Q: What does r2SCAN+rVV10 give for Nd-doped m-ZrO2 (P21/c), 6.25 cat% Nd, with 1.56% compensating O vacancies (clamped to the polar phase's (001) plane at -2% biaxial strain, in its own lowest orientation, one quasi-random Zr30Nd2O63 cell)?
A: The effective CN of Nd is 6.1, the d_mean(Nd), bond length is 2.310 Å, the effective CN of Zr is 6.6, the d_mean(Zr), bond length is 2.124 Å, the effective CN of O is 3.3 and the d_mean(O), bond length is 2.128 Å.